DFT-HSE06 predicts that CaCd(CO3)2 (No. 174) has a heat of formation of -1.84 eV/atom.
r2SCAN+U gives sodium magnesium chromium oxide (NaMg3CrO5) (No. 12) a heat of formation of -2.70 eV/atom.
DFT-r2SCAN predicts that BaPtSb (P-6m2) has a heat of formation of -1.09 eV/atom.
DFT-r2SCAN gives barium thiosilicate (No. 40) a heat of formation of -1.83 eV/atom.
DFT-r2SCAN predicts that Ca2MgPd2 (Immm) has a heat of formation of -0.66 eV/atom.
DFT-r2SCAN predicts that osmium boride (OsB3) (No. 187) has a heat of formation of -0.07 eV/atom.
r2SCAN+rVV10 predicts that the V-Ni-Be compound V3Ni5Be8 (No. 139) has a heat of formation of -0.27 eV/atom.
DFT-r2SCAN gives MgIn2SiP4 (No. 121) a heat of formation of -0.45 eV/atom.
r2SCAN+rVV10 gives Ta4C3Sb2 (No. 164) (spin polarisation off) a heat of formation of -0.49 eV/atom.
DFT-r2SCAN gives the Pd-In-Bi compound Pd2InBi2 (No. 123) a heat of formation of -0.32 eV/atom.
DFT-PBE predicts that RbSb(BF4)F3 (No. 160) has a heat of formation of -2.71 eV/atom.
DFT-r2SCAN gives MoReOsAl (F-43m) a heat of formation of -0.19 eV/atom.